Simulation summary

## CuHf<sub>4</sub>C<sub>2</sub> in Cmcm, no. 63
r²SCAN results
N(E<sub>F</sub>) with SOC: 0.40 per eV per atom
atomization energy per atom with SOC: 6.87 eV per atom

## Np<sub>3</sub>CrNa<sub>3</sub>S<sub>8</sub> in R-3m, no. 166
r²SCAN results
N(E<sub>F</sub>) with SOC: 0.17 per eV per atom

## Pu<sub>2</sub>Br<sub>4</sub>F in R-3m, no. 166
r2SCAN+rVV10 results
N(E<sub>F</sub>) with SOC: 1.25 per eV per atom

## MnIrO4 in Pnc2
r2SCAN+U results
N(E<sub>F</sub>) with SOC: 0.36 per eV per atom